DFT results

Ca1 In1 N1 Sr2 (P4/mmm, #123), Hf_Sr defect, 1-in-12 replacement by HSE06 => density of states N(E) averaged over approximately E_F ± 0.4 eV 0.512 states/eV per atom
Cu4 Pd1 Sb3 Sr2 (C222, #21), Ga_Sb defect (4-fold site), 1-in-9 replacement by LDA (remark: doubtful: it includes the strain energy of another functional's geometry) => ΔE_sub 0.45 eV